methylated a-SiO2 (SiOCH model) with 2.8 Si-CH3 and 1.4 OH per nm², H2 adsorbed on a full inhibitor layer of octylphosphonic acid (bound by OctPO3H2 + OH* → PC8H18O3* + H2O; 0.7 per nm²), 1.45 nm² of surface per supercell by r²SCAN+rVV10 (remark: one patch of a glass that a learned potential made; the slab may have a lower form) => difference in cell dipole moment, after minus before adsorption (positive if its positive end points outward) 0.03 e Å, zero-point correction to the adsorption energy, ΔE_ZPE 0.05 eV, molar entropy of adsorption (harmonic) at 250 °C and 1 bar -74 J/(mol K)
amorphous Ta2O5 with 4.7 OH per nm², butanethiol adsorbed, 1.27 nm² cell by r²SCAN+rVV10 (remark: one patch of a glass that a learned potential made; the slab has a lower form) => difference in cell dipole moment, after minus before adsorption (positive if its positive end points outward) -0.05 e Å, zero-point correction to the adsorption energy, ΔE_ZPE 0.06 eV, molar entropy of adsorption (harmonic) at 250 °C and 1 bar -192 J/(mol K)
TiN(111), with a full layer of O in the places of the next N, and H on one O in three, bis(dimethylamino)dimethylsilane adsorbed, 0.93 nm² cell by r²SCAN+rVV10 => difference in cell dipole moment, after minus before adsorption (positive if its positive end points outward) 0.32 e Å, ΔWF upon adsorption -0.64 eV, zero-point correction to the adsorption energy, ΔE_ZPE 0.02 eV, molar entropy of adsorption (harmonic) at 250 °C and 1 bar -205 J/(mol K)
amorphous Si3N4 with 4.3 NH2 and 4.3 NH per 100 Å² of surface, tris(tert-butoxy)(hydroxy)silane adsorbed, 1.16 nm² of surface per supercell by r²SCAN+rVV10 (remark: crowded by its periodic images; one patch of a glass that a learned potential made; the slab has a lower form) => difference in cell dipole moment, after minus before adsorption (positive if its positive end points outward) -0.01 e Å, zero-point correction to the adsorption energy, ΔE_ZPE 0.04 eV, molar entropy of adsorption (harmonic) at 250 °C and 1 bar -224 J/(mol K)
amorphous Al2O3 with 7.2 OH per nm², 1,2,4-triazole adsorbed, 1.11 nm² cell by r²SCAN+rVV10 (remark: includes a surface proton's move; one patch of a glass that a learned potential made; the slab has a lower form) => difference in cell dipole moment, after minus before adsorption (positive if its positive end points outward) 0.15 e Å, zero-point correction to the adsorption energy, ΔE_ZPE 0.07 eV, molar entropy of adsorption (harmonic) at 250 °C and 1 bar -185 J/(mol K)
amorphous HfO2 with 6.7 OH/nm², H2O adsorbed on a full inhibitor layer of (dimethylamino)trimethylsilane (bound by SiMe3(NMe2) + H* → SiC3H9* + C2H7N; 2.5 per nm²), 1.19 nm² of surface per supercell by r²SCAN+rVV10 (remark: one patch of a glass that a learned potential made) => difference in cell dipole moment, after minus before adsorption (positive if its positive end points outward) -0.01 e Å, zero-point correction to the adsorption energy, ΔE_ZPE 0.11 eV, molar entropy of adsorption (harmonic) at 250 °C and 1 bar -153 J/(mol K)
pristine Ru(0001), (tert-butyl)(dimethylamino)dimethylsilane adsorbed, 1.01 nm² of surface per supercell by r²SCAN+rVV10 => difference in cell dipole moment, after minus before adsorption (positive if its positive end points outward) 0.92 e Å, ΔWF upon adsorption -1.68 eV, zero-point correction to the adsorption energy, ΔE_ZPE -0.01 eV, molar entropy of adsorption (harmonic) at 250 °C and 1 bar -226 J/(mol K)
pristine Cu(111), H2 adsorbed on a full inhibitor layer of butylphosphonic acid (bound by BuPO3H2 → PC4H10O3* + ½ H2; 5.4 per nm²), 1.48 nm² of surface per supercell by r²SCAN+rVV10 (remark: includes a rearrangement of the surface) => difference in cell dipole moment, after minus before adsorption (positive if its positive end points outward) 0.00 e Å, ΔWF upon adsorption 0.00 eV, zero-point correction to the adsorption energy, ΔE_ZPE 0.03 eV, molar entropy of adsorption (harmonic) at 250 °C and 1 bar -43 J/(mol K)
2×1-reconstructed Si(100) with both atoms of each dimer terminated by one Cl apiece, SiCl4 adsorbed, 1.18 nm² of surface per supercell by r²SCAN+rVV10 => difference in cell dipole moment, after minus before adsorption (positive if its positive end points outward) -0.02 e Å, zero-point correction to the adsorption energy, ΔE_ZPE 0.01 eV, molar entropy of adsorption (harmonic) at 250 °C and 1 bar -145 J/(mol K)
native oxide of Co metal (wurtzite CoO(0001) model, 5.7 bridging OH groups per nm²), H2 adsorbed on a full inhibitor layer of acetylacetone (enol) (bound by Hacac + OH* → C5H7O2* + H2O; 2.8 per nm²), 1.40 nm² of surface per supercell by r²SCAN+rVV10 => difference in cell dipole moment, after minus before adsorption (positive if its positive end points outward) 0.00 e Å, zero-point correction to the adsorption energy, ΔE_ZPE 0.07 eV, molar entropy of adsorption (harmonic) at 250 °C and 1 bar -85 J/(mol K)
pristine Mo(110), pivalic acid adsorbed, 1.12 nm² of surface per supercell by r²SCAN+rVV10 => difference in cell dipole moment, after minus before adsorption (positive if its positive end points outward) 0.49 e Å, ΔWF upon adsorption -0.81 eV, zero-point correction to the adsorption energy, ΔE_ZPE -0.05 eV, molar entropy of adsorption (harmonic) at 250 °C and 1 bar -201 J/(mol K)